Al1 Cu1 Se2 [R3m], zinc atom occupying an aluminum lattice site, site fraction 1/7
functional: r2SCAN+SOC
average DOS within approximately ±0.4 eV of the Fermi level: 0.157 states/eV per atom